When the gas-phase ligand exchange CoCp(CO)2 + AlH3 → CoH(CO)2 + AlH2Cp is calculated with ωB97X-D3(BJ), the entropy change at 298 K and 1 bar from the separated reactants to the singlet activated complex of step 2 of 2 is -157.2 J/(mol K) and the change in zero-point energy from the free reactants to the transition state of step 2 of 2 on the singlet surface is 6.5 kJ mol⁻¹.

When the gas-phase ligand exchange Cu(iPr-amd) + SiH3N(CH3)2 → Cu(N(CH3)2) + SiH3N(C(CH3)(NCH(CH3)2))(CH(CH3)2) (iPr-amd: N,N'-diisopropylacetamidinate) is calculated with ωB97X-D3(BJ), the entropy change at 298 K and 1 bar from the separated reactants to the singlet activated complex of step 1 of 2 is -224.2 J/(mol K) and the change in zero-point energy from the free reactants to the transition state of step 1 of 2 on the singlet surface is 10.9 kJ mol⁻¹.

When the gas-phase protolysis NbI5 + N2H4 → Nb(NH2NH)I4 + HI is calculated with ωB97X-D3(BJ), the entropy change at 298 K and 1 bar from the separated reactants to the singlet activated complex of step 2 of 2 is -170.6 J/(mol K) and the change in zero-point energy from the free reactants to the transition state of step 2 of 2 on the singlet surface is -8.9 kJ mol⁻¹.

When the oxidative addition reaction Ru(C₆H₆) + H₂ → RuH₂(C₆H₆) in the gas phase is calculated with ωB97X-D3(BJ) (ωB97X-V for some structures), the transition-state entropy at 298 K and 1 bar (relative to the separated reactants, triplet path, step 2 of 2) is -82.0 J/(mol K) and the zero-point contribution to the transition-state enthalpy (relative to the separated reactants, triplet path, step 2 of 2) is 7.1 kJ/mol.

We ran ωB97X-D3(BJ) on the gas-phase formation of Mo(SiH₃)F₄ and SiH₃F from MoF₅ and Si₂H₆ by silylation and found that its transition-state entropy at 298 K and 1 bar (relative to the separated reactants, doublet path) is -184.9 J/(mol K) and its zero-point contribution to the transition-state enthalpy (relative to the separated reactants, doublet path) is 12.2 kJ/mol.

When the gas-phase silylation Pt(CH3)2(cod) + Si2H6 → Pt(SiH3)(CH3)(cod) + SiH3CH3 (cod: 1,5-cyclooctadiene) is calculated with ωB97X-D3(BJ), the entropy change at 298 K and 1 bar from the separated reactants to the singlet activated complex of step 2 of 2 is -185.1 J/(mol K) and the change in zero-point energy from the free reactants to the transition state of step 2 of 2 on the singlet surface is 11.3 kJ mol⁻¹.

When the gas-phase silylation IrCp(CO)2 + SiH4 → Ir(SiH3)(CO)2 + CpH is calculated with ωB97X-D3(BJ), the entropy change at 298 K and 1 bar from the separated reactants to the singlet activated complex of step 1 of 2 is -141.4 J/(mol K) and the change in zero-point energy from the free reactants to the transition state of step 1 of 2 on the singlet surface is 1.6 kJ mol⁻¹.

When the gas-phase ligand exchange Ir(acac)(CO)2 + AlH3 → IrH(CO)2 + AlH2(acac) (acac: acetylacetonate) is calculated with ωB97X-D3(BJ), the entropy change at 298 K and 1 bar from the separated reactants to the singlet activated complex of step 2 of 2 is -151.3 J/(mol K) and the change in zero-point energy from the free reactants to the transition state of step 2 of 2 on the singlet surface is 10.3 kJ mol⁻¹.

We ran ωB97X-D3(BJ) on the protonolysis reaction TaCl₅(g) + N₂H₄(g) → Ta(NH₂NH)Cl₄(g) + HCl(g) and found that its entropy change at 298 K and 1 bar from the separated reactants to the singlet activated complex of step 1 of 2 is -185.9 J/(mol K) and its change in zero-point energy from the free reactants to the transition state of step 1 of 2 on the singlet surface is 5.6 kJ mol⁻¹.

When the abstraction PtF₆(g) + CH₃(g) → PtF₅(g) + CH₃F(g) is calculated with ωB97X-D3(BJ) (remark: spin-contaminated), the transition-state entropy at 298 K and 1 bar (relative to the separated reactants, doublet path) is -56.8 J/(mol K) and the zero-point contribution to the transition-state enthalpy (relative to the separated reactants, doublet path) is 0.5 kJ/mol.

When the vapor-phase conversion of Rh(CH₂CHCH₂)₃ and AlH(CH₃)₂ into RhH(CH₂CHCH₂)₂ and Al(CH₂CHCH₂)(CH₃)₂ by exchange of ligands is calculated with ωB97X-D3(BJ), the entropy change at 298 K and 1 bar from the separated reactants to the singlet activated complex of step 1 of 2 is -194.7 J/(mol K) and the change in zero-point energy from the free reactants to the transition state of step 1 of 2 on the singlet surface is 5.4 kJ mol⁻¹.

When the protonolysis reaction IrF₆(g) + HI(g) → IrF₅I(g) + HF(g) is calculated with ωB97X-D3(BJ), the transition-state entropy at 298 K and 1 bar (relative to the separated reactants, quartet path, step 2 of 2) is -103.7 J/(mol K) and the zero-point contribution to the transition-state enthalpy (relative to the separated reactants, quartet path, step 2 of 2) is 9.7 kJ/mol.